formula	space group	system	theory	result
RhSSn	P2_1/c	-	AMSET without the carriers' screening of phonons (r2SCAN's bands fitted to HSE06's, with spin-orbit coupling)	mobility of holes at 600 K by AMSET 105 cm²/(V s); peak power factor with holes at 600 K by AMSET 56.6 μW/(cm K²); Seebeck coefficient with 10¹⁹ holes per cm³ at 600 K by AMSET 383 μV/K; peak figure of merit with holes at 600 K for an assumed lattice 1.51; mobility of holes at 600 K by AMSET along the second-best axis 106 cm²/(V s); rate at which polar phonons scatter holes in the pure crystal at 600 K 34.0 per ps
half-Heusler RhSnTa	-	temperature: 600, carriers: holes, doping: 19	AMSET, without screening, in r2SCAN with spin-orbit coupling	mobility of holes at 600 K by AMSET 14 cm²/(V s); Seebeck coefficient with 10¹⁹ holes per cm³ at 600 K by AMSET 599 μV/K; peak power factor with holes at 600 K by AMSET 84.5 μW/(cm K²)